DFT results

crystal; case; theory; remark; computed mean energy of the minority-spin Pb s level in the gap (above the valence band edge) [eV]; computed bottom of the minority-spin Pb s level in the gap (above the valence band edge) [eV]; computed top of the minority-spin Pb s level in the gap (above the valence band edge) [eV]; filling of the minority-spin Pb s level in the gap [%]; share on Pb of the minority-spin Pb s level in the gap [%]
InGaZnO4 (R3m) with Pb on 11.1% of the Ga sites (1.4×10²¹ cm⁻³); crystal with Ga and Zn in separate layers, periodic array of neutral dopants, at the undoped r2SCAN lattice, no spin-orbit coupling; TASK on r²SCAN geometries; not checked against measurements; 2.26; 2.15; 2.35; 0.0; 35